Calculated properties

[LAK on r²SCAN geometries] amorphous InZnO_x (In/Zn = 1/3), H atom (of a hydroxyl; nearest O at 0.994 and 1.82 Å; its O has In at 2.25 Å (which has 5 O), In at 2.27 Å (6 O), In at 2.34 Å (6 O)) at interstitial H (charge -1; as a hydroxyl; nearest metals Zn at 2.6 Å, In at 2.7 Å, In at 2.8 Å, Zn at 2.9 Å and Zn at 2.9 Å) (remark: such values missed their lab check, which had only other elements; a learned potential made the glass; it may ionize in a larger cell; metals trap two of the electrons, and in HSE06 such forms are almost never as stable as charge +1): quadrupole coupling C_Q of ²H = 0.210 MHz, field-gradient asymmetry η = 0.03
[DFT (r2SCAN)] amorphous InGaZnO4 quenched at 3 K/ps, H atom (neighbours Ga at 1.61 Å (which has 4 O); nearest O at 2.49 and 2.54 Å) at an O vacancy holding two H (charge +2; as one H on metal and a hydroxyl; the missing O was bonded to 3 Ga; nearest metals Ga at 1.6 Å, Ga at 2.1 Å, Ga at 2.7 Å, Ga at 2.9 Å and In at 3.4 Å) (remark: such values missed their lab check, which had only other elements; a learned potential made the glass; includes a lasting rearrangement of the glass): quadrupole coupling C_Q of ²H = 0.057 MHz, field-gradient asymmetry η = 0.24
[LAK on r²SCAN geometries] amorphous GaZnO_x (Ga/Zn = 2/1), H atom (of a hydroxyl; nearest O at 0.983 and 2.01 Å; its O has Ga at 1.94 Å (which has 5 O), Ga at 2.01 Å (5 O)) at interstitial H (charge +1; as a hydroxyl; nearest metals Ga at 2.4 Å, Ga at 2.5 Å, Zn at 2.8 Å, Zn at 2.9 Å and Zn at 3.3 Å) (remark: such values missed their lab check, which had only other elements; a learned potential made the glass; includes a lasting rearrangement of the glass): quadrupole coupling C_Q of ²H = 0.241 MHz, field-gradient asymmetry η = 0.07
[LAK on r²SCAN geometries] amorphous In-Ga-Zn oxide (In:Ga:Zn = 2:3:1), H atom (of a hydroxyl; nearest O at 0.974 and 2.10 Å; its O has In at 2.18 Å (which has 6 O), In at 2.35 Å (6 O), In at 2.36 Å (6 O)) at interstitial H (charge +1; as a hydroxyl; nearest metals In at 2.7 Å, In at 2.8 Å, In at 2.9 Å, In at 2.9 Å and In at 3.0 Å) (remark: such values missed their lab check, which had only other elements; a learned potential made the glass): quadrupole coupling C_Q of ²H = 0.273 MHz, field-gradient asymmetry η = 0.07
[DFT (r2SCAN)] amorphous GaZnO_x (Ga/Zn = 5/1), H atom (neighbours Ga at 1.64 Å (which has 3 O), Ga at 1.94 Å (4 O); nearest O at 2.60 and 2.78 Å) at an O vacancy holding one H (charge +1; as H on metal; the missing O was bonded to 2 Ga and 1 Zn; nearest metals Ga at 1.9 Å, Ga at 2.0 Å, Ga at 3.2 Å, Ga at 3.3 Å and Zn at 3.5 Å) (remark: such values missed their lab check, which had only other elements; a learned potential made the glass): quadrupole coupling C_Q of ²H = 0.070 MHz, field-gradient asymmetry η = 0.14
[HSE06 on r²SCAN geometries] amorphous InGaO_x (In/Ga = 2/1), H atom (of a hydroxyl; nearest O at 0.994 and 1.78 Å; its O has Ga at 1.95 Å (which has 5 O), Ga at 2.03 Å (6 O), In at 2.32 Å (5 O)) at interstitial H (charge +1; as a hydroxyl; nearest metals Ga at 2.5 Å, Ga at 2.6 Å, Ga at 2.6 Å, In at 2.8 Å and In at 2.9 Å) (remark: such values missed their lab check, which had only other elements; a learned potential made the glass): quadrupole coupling C_Q of ²H = 0.207 MHz, field-gradient asymmetry η = 0.04
[DFT (r2SCAN)] amorphous In-Ga-Zn oxide (In:Ga:Zn = 2:1:1), H atom (neighbours Zn at 1.90 Å (which has 4 O), In at 2.02 Å (5 O), In at 2.19 Å (4 O); nearest O at 2.73 and 2.82 Å) at an O vacancy holding two H (charge 0; as two H on metals; the missing O was bonded to 2 In and 2 Zn; nearest metals Zn at 2.0 Å, In at 2.1 Å, In at 2.2 Å, Zn at 2.5 Å and Zn at 3.4 Å) (remark: such values missed their lab check, which had only other elements; a learned potential made the glass): quadrupole coupling C_Q of ²H = -0.026 MHz, field-gradient asymmetry η = 0.16
[DFT (r2SCAN)] In2O3 (amorphous), H atom (neighbours In at 1.91 Å (which has 5 O), In at 2.06 Å (5 O), In at 2.36 Å (5 O); nearest O at 2.76 and 2.78 Å) at an O vacancy holding one H (charge +1; as H on metal; the missing O was bonded to 4 In; nearest metals In at 1.9 Å, In at 2.2 Å, In at 2.3 Å, In at 2.5 Å and In at 3.7 Å) (remark: such values missed their lab check, which had only other elements; a learned potential made the glass): quadrupole coupling C_Q of ²H = 0.050 MHz, field-gradient asymmetry η = 0.22
[LAK on r²SCAN geometries] amorphous Ga-Zn oxide (Ga:Zn = 1:1), H atom (of a hydroxyl; nearest O at 0.973 and 1.93 Å; its O has Zn at 1.97 Å (which has 4 O), Zn at 1.98 Å (4 O), Zn at 2.26 Å (4 O)) at interstitial H (charge -1; as a hydroxyl; nearest metals Zn at 2.5 Å, Ga at 2.6 Å, Zn at 2.6 Å, Zn at 2.6 Å and Zn at 2.6 Å) (remark: such values missed their lab check, which had only other elements; a learned potential made the glass; it may ionize in a larger cell; metals trap two of the electrons, and in HSE06 such forms are almost never as stable as charge +1; includes a lasting rearrangement of the glass): quadrupole coupling C_Q of ²H = 0.266 MHz, field-gradient asymmetry η = 0.03
[LAK on r²SCAN geometries] amorphous In-Ga-Zn oxide (In:Ga:Zn = 2:1:3), H atom (of a hydroxyl; nearest O at 0.972 and 2.32 Å; its O has Zn at 2.01 Å (which has 4 O), Zn at 2.12 Å (4 O), In at 2.34 Å (5 O)) at interstitial H (charge -1; as a hydroxyl; nearest metals Zn at 2.4 Å, Zn at 2.6 Å, In at 2.7 Å, In at 2.7 Å and Zn at 2.8 Å) (remark: such values missed their lab check, which had only other elements; a learned potential made the glass; it may ionize in a larger cell; metals trap two of the electrons, and in HSE06 such forms are almost never as stable as charge +1; includes a lasting rearrangement of the glass): quadrupole coupling C_Q of ²H = 0.283 MHz, field-gradient asymmetry η = 0.04
[LAK on r²SCAN geometries] In-Ga-Zn oxide (amorphous, 5:1:6 metal atomic ratio), H atom (of a hydroxyl; nearest O at 0.992 and 1.71 Å; its O has Zn at 2.07 Å (which has 4 O), Zn at 2.11 Å (4 O), In at 2.23 Å (5 O)) at interstitial H (charge -1; as a hydroxyl; nearest metals Zn at 2.1 Å, In at 2.4 Å, Zn at 2.5 Å, Zn at 2.6 Å and Zn at 2.9 Å) (remark: such values missed their lab check, which had only other elements; a learned potential made the glass; the structure isn't a minimum in HSE06; it may ionize in a larger cell; metals trap two of the electrons, and in HSE06 such forms are almost never as stable as charge +1; includes a lasting rearrangement of the glass): quadrupole coupling C_Q of ²H = 0.208 MHz, field-gradient asymmetry η = 0.07
[LAK on r²SCAN geometries] amorphous In-Zn oxide (In:Zn = 1:5), H atom (of a hydroxyl; nearest O at 0.970 and 2.47 Å; its O has Zn at 2.06 Å (which has 4 O), Zn at 2.07 Å (4 O), Zn at 2.09 Å (4 O)) at interstitial H (charge +1; as a hydroxyl; nearest metals Zn at 2.4 Å, Zn at 2.5 Å, Zn at 2.5 Å, Zn at 2.6 Å and Zn at 2.7 Å) (remark: such values missed their lab check, which had only other elements; a learned potential made the glass; includes a lasting rearrangement of the glass): quadrupole coupling C_Q of ²H = 0.293 MHz, field-gradient asymmetry η = 0.05